Crystal, System, Method, Remark, Result
bare AlN(10-10), "C atom (bonded to H and 2 C, and to N of the surface) of intact adsorbed Ru(EtCp)2, coverage 0.59 per nm²", PBEsol ΔSCF on r2SCAN+rVV10 geometries, "its lab check passed, but had no case like this; partly dissociated, with a bond stretched by over 18%", "C 1s core-level binding energy (CLBE, from the surface's pre-adsorption vacuum level, aligned to one measured peak) 290.79 eV"
surface dissociation step CH2CHCH2* + * → CH2CHCH* + H* on Co/Si-terminated CoSi2(110), -, RPBE//rev-vdW-DF2, -, energy barrier for the surface reaction from the adsorbed initial state 0.73 eV
amorphous gallium zinc oxide with an atomic Ga:Zn ratio of 1:5, "Zn atom (bonded to 4 O; 3.95 Å from the defect) at an O vacancy (charge +2; the missing O was bonded to 1 Ga and 2 Zn; nearest metals Zn at 2.2 Å, Zn at 2.3 Å, Ga at 2.7 Å, Ga at 3.1 Å and Zn at 3.3 Å)", LAK on r2SCAN geometries, such values missed their lab check; a learned potential made the glass; includes a lasting rearrangement of the glass, C_Q(⁶⁷Zn) -26.4 MHz
gaseous IrCl(CO)3, name: tricarbonylchloroiridium, G0W0@ωB97X-D3(BJ)//ωB97X-D3(BJ), not checked against measurements, "binding energy of occupied level 7 counted down from the HOMO, degenerate levels counted once 12.1 eV; binding energy of occupied level 8 counted down from the HOMO, degenerate levels counted once 15.7 eV; binding energy of occupied level 9 counted down from the HOMO, degenerate levels counted once 16.5 eV; binding energy of occupied level 10 counted down from the HOMO, degenerate levels counted once 17.2 eV; binding energy of occupied level 11 counted down from the HOMO, degenerate levels counted once 17.4 eV; binding energy of occupied level 12 counted down from the HOMO, degenerate levels counted once 18.3 eV"